First-principles data

| formula | symmetry | system | theory | lattice thermal conductivity in its best direction at 300 K by the Boltzmann equation in HSE06 [W/(m K)] | mean lattice thermal conductivity with one isotope of each element at 300 K by the Boltzmann equation in HSE06 [W/(m K)] | share of the heat-carrying phonons' scattering that is by four-phonon collisions at 300 K by the Boltzmann equation in HSE06 [%] | free path beyond which half of the heat is carried at 300 K by the Boltzmann equation in HSE06 [nm] | lattice thermal conductivity along a at 300 K by the Boltzmann equation in HSE06 [W/(m K)] | lattice thermal conductivity along b at 300 K by the Boltzmann equation in HSE06 [W/(m K)] |
|---|---|---|---|---|---|---|---|---|---|
| Mg3SSe2 | Cc, No. 9 | temperature: 300 | HSE06 | 13.54 | 12.88 | 9.5 | 134.7 | 13.18 | 11.07 |